{"compound": "O vacancy–Al complex (2 Al in place of 2 neighbouring Hf) near the interface between monoclinic HfO₂(001) and amorphous SiO₂", "system": "defect depth 0.2 Å from interface 1, host m-HfO₂", "method": "TASK", "remark": "one site in one model; a nearby site is lower; a lower state of another sort isn't counted; the same calculation in HSE06 missed its lab check", "transition level above valence band of monoclinic HfO2 (+1/0) [eV]": 0.67, "transition level above valence band of monoclinic HfO2 (0/-1) [eV]": 3.69}